DFT results

Calculations on Na$_{2}$Ga$_{2}$Se$_{3}$Te in C2 with PET-OMat-S (machine-learned potential) yield a K$_{0}$ of 26 GPa.

With DFT-PBEsol, we obtain for MgTi$_{3}$C in Pm$\bar{3}$m (remark: without LO-TO splitting) an ω$_{max}$(Γ) of 653 cm-1.

Calculations on Nb$_{2}$S$_{5}$ in Fdd2 with DFT-r2SCAN (remark: doubtful: this method may have relaxed the cell to another structure than the given one) yield a cell volume per atom of 33.3 Å^3/atom.

With DFT-PBEsol, we obtain for Rb2CdHgSb2 in P-6m2 a cell volume per atom of 36.4 Å^3/atom.

With PET-MAD-S 1.6+D3(BJ) (machine-learned potential), we obtain for Al$_{3}$GaS$_{4}$F$_{4}$ in P3m1 a cell volume per atom of 18.8 Å^3/atom.

Calculations on Mg2CuAlSe4 in I-42m (-3% biaxial strain in the (100) plane) with SOGGA yield a cell volume per atom of 23.0 Å^3/atom.

With DFT-HSE06, we obtain for Li$_{4}$AgNI$_{2}$ in Immm a lowest zone-center optical phonon frequency (negative if imaginary) of 53.94 cm-1.

Calculations on Ag$_{2}$PbBr$_{4}$ in C2/m (+0.75% biaxial strain in the (010) plane) with GFN1-xTB (tight binding) (remark: doubtful: it relaxed to a cell whose proportions differ from the given one's by over 8%) yield an energy difference ΔE with respect to the unstrained lattice of 0.368 meV/atom and an average in-plane normal stress (+ tensile, − compressive) of 0.261 GPa.